Simulation summary

| formula | case | theory | remark | q(EF = E_VBM), a-HfO2 [e] | stable charge state with the Fermi level at the conduction band minimum of a-HfO2 [e] |
|---|---|---|---|---|---|
| interstitial H near the a-HfO2/a-Al2O3 interface | on the a-Al2O3 side, 1.9 Å from interface 1, bonds: 1 O at charge +1, 2 Al at charge -1 | HSE | one site in one model; shallow levels aren't counted | 1 | -1 |